Calculated properties

Within TPSS, IrPtGe₂ in Pmc2₁ is found to have an electronic density of states near the Fermi level (within about 0.2 eV) of 0.162 states/eV per atom.

Within r²SCAN+rVV10, TiPdTe₄ in P3̄m1 is found to have an electronic density of states near the Fermi level (within about 0.2 eV) of 0.441 states/eV per atom.